Calculations on TaRh₄Zn₃ (space group P4/mmm) with r²SCAN yield a bulk modulus of 215 GPa.
With r²SCAN, we obtain for NbO₂F (space group Imma) an average atomic basin volume of niobium from Bader analysis of 9.2 Å3, an average atomic basin volume of oxygen from Bader analysis of 16.6 Å3 and an average atomic basin volume of fluorine from Bader analysis of 15.1 Å3.
Calculations on La₂Zn₆Ga₃ (space group P-62m) with r²SCAN yield an unscreened free-carrier plasma energy ħω_p of 3.30 eV, an unscreened plasma energy (minimum over polarisation directions) of 2.91 eV, a ħω of the lowest plasmon of 13.15 eV, a solar absorptivity of the opaque material of 41 %, a visible transmittance T_vis at a film thickness of 10 nm of 18 % and a hyperbolic window width of 0.00 eV.
Calculations on C₁₁H₁₈N₆ (space group P-1) with r2SCAN+rVV10 shifted to the HSE06 gap yield a refractive index extrapolated to infinite wavelength of 1.68, a high-frequency relative permittivity of 2.83, a n at 589 nm of 1.70, a long-wavelength Δn of 0.111, a double refraction for 589 nm light of 0.119 and an Abbe number of 48.
With r²SCAN, we obtain for Ca₂PdAl₃ (space group P6₃/mmc) an electron occupation of the 4d subshell per palladium atom of 9.4, a palladium 4d band centre (filled states only, Fermi level at zero) of -3.45 eV, an electron occupation of the 3p subshell per aluminum atom of 2.7 and an aluminum 3p band centre (filled states only, Fermi level at zero) of -2.58 eV.
Calculations on PrCr₂B₆ (space group Immm) with r²SCAN yield an elastic constant C44 of 212 GPa, an elastic constant C55 of 203 GPa and an elastic constant C66 of 204 GPa.
With r2SCAN+rVV10, we obtain for Mn₂SnSe₄ (space group Pnma) a modulus of elasticity in shear of 22.5 GPa, a modulus of elasticity in tension of 58.9 GPa, a Poisson coefficient of 0.31, a mass density of 5.31 g/cc, a bulk modulus B of 51.0 GPa and a universal elastic anisotropy index of 0.40.
Calculations on SrCa₆Mg₅ (space group Cmmm) with r²SCAN yield an average Bader charge of Sr of 0.86 e, an average Bader charge of Ca of 1.16 e and an average Bader charge of Mg of -1.56 e.